DFT results

formula  space group  system  method  result
2H-Se2W  -  +2.25% [1-100]/[11-20] shear strain  SevenNet-l3i5+D3(BJ) (machine-learned potential)  lowest optical phonon at the zone centre (negative if imaginary) 16.13 cm⁻¹
trigonal Cd2MgSe3  P-3m1, No. 164  -  PBEsol+D3  calculated smallest direct gap 0.838 eV
tetragonal CuIrMg4  I422, No. 97  -  BEEF-vdW  formation energy -0.3 eV per atom
Rb2AsOF5  I4mm  -1% biaxial strain in the (110) plane  LDA  calculated smallest direct gap 3.356 eV